Ca3Ga4Al2 in C2/m, (010) surface, 6.6 Å film / HSEsol / density of states within about 0.2 eV of the Fermi level: 0.358 states/eV per atom
Ba6Sr8Ni in R-3, (0001) surface, 13.9 Å film / DFT-PBEsol / density of states within about 0.2 eV of the Fermi level: 1.240 states/eV per atom
Sr2Pd2Ag(100) slab in P4/mbm, no. 127, 18.5 Å slab / TM / density of states within about 0.2 eV of the Fermi level: 0.460 states/eV per atom
ordered PdIn0.75Al0.25(110) slab in P4/mmm, no. 123, 11.1 Å slab / SOGGA / density of states within about 0.2 eV of the Fermi level: 0.394 states/eV per atom
Au3In2Bi in Cmcm, (010) surface, 7.7 Å film / DFT-PBEsol / density of states within about 0.2 eV of the Fermi level: 0.538 states/eV per atom
ZrV2Ga4 in I4/mmm, no. 139 / HSE12s / density of states within about 0.2 eV of the Fermi level: 0.303 states/eV per atom
YPd2Sn, film, in (110) orientation,, film thickness ~7 Å / DFT (LDA) / density of states within about 0.2 eV of the Fermi level: 0.401 states/eV per atom
Ir2CoZn in I-4m2, no. 119 / DFT (LDA) / density of states within about 0.2 eV of the Fermi level: 0.871 states/eV per atom / mean Fermi velocity: 3.035 10⁵ m/s
VMo2(010) slab in Cmcm, no. 63, 6.5 Å slab / r²SCAN+D3(BJ) (remark: doubtful: the k-mesh, or the interpolation on it, may be too coarse) / density of states within about 0.2 eV of the Fermi level: 1.053 states/eV per atom
La2In(001) slab in Pnma, no. 62, 19.5 Å slab / HSE12 (remark: doubtful: the cells may differ in a second way, such as a distortion that only some of them made, so their differences needn't come from the stated change) / density of states within about 0.2 eV of the Fermi level: 0.621 states/eV per atom
rock-salt CdO(001) slab, 11.8 Å slab / DFT (LDA) / density of states within about 0.2 eV of the Fermi level: 0.201 states/eV per atom
γ′-TiCo3(311) slab, 6.4 Å slab / DFT (r2SCAN) (remark: doubtful) / density of states within about 0.2 eV of the Fermi level: 0.743 states/eV per atom / spin polarisation near the Fermi level: -60.07 % / largest spin moment on one atom: 1.892 μB
Fe2Co2PtNi(10-10) slab in P-3m1, no. 164, 3.5 Å slab / WC / density of states within about 0.2 eV of the Fermi level: 0.857 states/eV per atom / spin polarisation near the Fermi level: -54.53 % / largest spin moment on one atom: 2.890 μB
L21 TiCo2Ge(110) slab, 8.2 Å slab / DFT (r2SCAN) / density of states within about 0.2 eV of the Fermi level: 0.498 states/eV per atom / spin polarisation near the Fermi level: 11.37 % / largest spin moment on one atom: 1.163 μB
CrZn4(110) slab in I4/m, no. 87, 8.4 Å slab / DFT-PBEsol / density of states within about 0.2 eV of the Fermi level: 0.384 states/eV per atom / largest spin moment on one atom: 3.159 μB
Sr2Cu2CoO2S2 in I4/mmm, (100) surface, 3.8 Å film / DFT (r2SCAN) / density of states within about 0.2 eV of the Fermi level: 0.184 states/eV per atom / spin polarisation near the Fermi level: -49.78 % / largest spin moment on one atom: 2.284 μB